| crystal | case | functional | remark | ¹⁷O NMR quadrupolar coupling parameter C_Q [MHz] | electric field gradient asymmetry parameter |
|---|---|---|---|---|---|
| reduced-density amorphous InGaZnO4 (ρ = 5.24 g cm⁻³) | O atom (of a hydroxyl; neighbours Zn at 1.96 Å (which has 4 O), In at 2.13 Å (5 O); H at 0.966 Å; 0.97 Å from the defect) at interstitial H (charge +1; as a hydroxyl; nearest metals Zn at 2.5 Å, In at 2.7 Å, Ga at 3.2 Å, Ga at 3.4 Å and Zn at 3.5 Å) | HSE06 on r2SCAN geometries | such values missed their lab check; a learned potential made the glass | -6.46 | 0.67 |